DFT results

ZnIn2Se3S (P1), holes by r2SCAN with spin–orbit coupling → Seebeck coefficient at 600 K (doping 1e+18 per cm³) 625 μV/K, Seebeck coefficient at 600 K (doping 1e+19 per cm³) 429 μV/K, Seebeck coefficient at 600 K (doping 1e+20 per cm³) 249 μV/K, Seebeck coefficient at 600 K (doping 1e+21 per cm³) 109 μV/K
rhombohedral Bi (R-3m, No. 166), electrons as charge carriers by HSE06 with spin–orbit coupling → Seebeck coefficient at 600 K (doping 1e+18 per cm³) -50 μV/K, Seebeck coefficient at 600 K (doping 1e+19 per cm³) -69 μV/K, Seebeck coefficient at 600 K (doping 1e+20 per cm³) -84 μV/K, Seebeck coefficient at 600 K (doping 1e+21 per cm³) -81 μV/K
AlPSe4 (P-42c, No. 112), positive charge carriers (holes) by r2SCAN with spin–orbit coupling → Seebeck coefficient at 600 K (doping 1e+18 per cm³) 607 μV/K, Seebeck coefficient at 600 K (doping 1e+19 per cm³) 410 μV/K, Seebeck coefficient at 600 K (doping 1e+20 per cm³) 226 μV/K, Seebeck coefficient at 600 K (doping 1e+21 per cm³) 93 μV/K
spinel ZnGa2O4, electrons as charge carriers by r2SCAN with spin–orbit coupling → Seebeck coefficient at 600 K (doping 1e+18 per cm³) -414 μV/K, Seebeck coefficient at 600 K (doping 1e+19 per cm³) -222 μV/K, Seebeck coefficient at 600 K (doping 1e+20 per cm³) -75 μV/K
TiSiO4 (F-43m, No. 216), positive charge carriers (holes) by HSE06 with spin–orbit coupling → Seebeck coefficient at 600 K (doping 1e+18 per cm³) 813 μV/K, Seebeck coefficient at 600 K (doping 1e+19 per cm³) 615 μV/K, Seebeck coefficient at 600 K (doping 1e+20 per cm³) 417 μV/K, Seebeck coefficient at 600 K (doping 1e+21 per cm³) 218 μV/K
YAgSi (P-62m), holes by r2SCAN with spin–orbit coupling (remark: The undoped crystal's own electrons and holes change the coefficient by 10 μV/K or more up to 10²⁰ per cm³ at 300 K, up to 10²¹ at 600 K and up to 10²¹ at 900 K, and the second set's often at heavier doping and lower temperature too. Those values, of which some even have their sign reversed, hang on the overlap, and on giving electrons and holes the same relaxation time. r2SCAN can close a real gap. HSE06 gives these bands no gap) → Seebeck coefficient at 600 K (doping 1e+18 per cm³) -15 μV/K, Seebeck coefficient at 600 K (doping 1e+19 per cm³) -14 μV/K, Seebeck coefficient at 600 K (doping 1e+20 per cm³) -8 μV/K, Seebeck coefficient at 600 K (doping 1e+21 per cm³) 52 μV/K
Ba3Lu2O6 (I4/mmm, No. 139), electrons as charge carriers by HSE06 with spin–orbit coupling → Seebeck coefficient at 600 K (doping 1e+18 per cm³) -604 μV/K, Seebeck coefficient at 600 K (doping 1e+19 per cm³) -405 μV/K, Seebeck coefficient at 600 K (doping 1e+20 per cm³) -207 μV/K, Seebeck coefficient at 600 K (doping 1e+21 per cm³) -43 μV/K
ZnMoN2 (P63/mmc, No. 194), positive charge carriers (holes) by HSE06 with spin–orbit coupling → Seebeck coefficient at 600 K (doping 1e+18 per cm³) 536 μV/K, Seebeck coefficient at 600 K (doping 1e+19 per cm³) 339 μV/K, Seebeck coefficient at 600 K (doping 1e+20 per cm³) 159 μV/K, Seebeck coefficient at 600 K (doping 1e+21 per cm³) 43 μV/K
LuWO4Cl (P-1, No. 2), electrons as charge carriers by HSE06 with spin–orbit coupling → Seebeck coefficient at 600 K (doping 1e+18 per cm³) -659 μV/K, Seebeck coefficient at 600 K (doping 1e+19 per cm³) -461 μV/K, Seebeck coefficient at 600 K (doping 1e+20 per cm³) -268 μV/K, Seebeck coefficient at 600 K (doping 1e+21 per cm³) -111 μV/K
Pt5InAs (P4/mmm), holes by r2SCAN with spin–orbit coupling (remark: The undoped crystal's own electrons and holes change the coefficient by 10 μV/K or more up to 10²⁰ per cm³ at 300 K, up to 10²¹ at 600 K and up to 10²¹ at 900 K, and the second set's often at heavier doping and lower temperature too. Those values, of which some even have their sign reversed, hang on the overlap, and on giving electrons and holes the same relaxation time. r2SCAN can close a real gap. HSE06 gives these bands no gap) → Seebeck coefficient at 600 K (doping 1e+18 per cm³) -5 μV/K, Seebeck coefficient at 600 K (doping 1e+19 per cm³) -5 μV/K, Seebeck coefficient at 600 K (doping 1e+20 per cm³) -4 μV/K, Seebeck coefficient at 600 K (doping 1e+21 per cm³) 6 μV/K
Li2BaCd2Ge2 (R-3m, No. 166), electrons as charge carriers by r2SCAN with spin–orbit coupling (remark: The undoped crystal's own electrons and holes change the coefficient by 10 μV/K or more up to 10²¹ per cm³ at 300 K, up to 10²¹ at 600 K and up to 10²¹ at 900 K, and the second set's often at heavier doping and lower temperature too. Those values hang on the overlap, and on giving electrons and holes the same relaxation time. r2SCAN can close a real gap. HSE06 gives these bands no gap) → Seebeck coefficient at 600 K (doping 1e+18 per cm³) -15 μV/K, Seebeck coefficient at 600 K (doping 1e+19 per cm³) -15 μV/K, Seebeck coefficient at 600 K (doping 1e+20 per cm³) -15 μV/K, Seebeck coefficient at 600 K (doping 1e+21 per cm³) -13 μV/K
TbSb (Fm-3m, No. 225), positive charge carriers (holes) by r2SCAN with spin–orbit coupling (remark: The undoped crystal's own electrons and holes change the coefficient by 10 μV/K or more up to 10²¹ per cm³ at 300 K, up to 10²¹ at 600 K and up to 10²¹ at 900 K, and the second set's often at heavier doping and lower temperature too. Those values, of which some even have their sign reversed, hang on the overlap, and on giving electrons and holes the same relaxation time. r2SCAN can close a real gap. In the DFT code and without spin-orbit coupling, HSE06 gives these bands no gap) → Seebeck coefficient at 600 K (doping 1e+18 per cm³) -13 μV/K, Seebeck coefficient at 600 K (doping 1e+19 per cm³) -13 μV/K, Seebeck coefficient at 600 K (doping 1e+20 per cm³) -11 μV/K, Seebeck coefficient at 600 K (doping 1e+21 per cm³) 7 μV/K